Mn2Fe2Co (space group Cm), +3.6% biaxial strain in the (001) plane / SevenNet-l3i5 (machine-learned potential) / atomic volume 11.0 Å^3/atom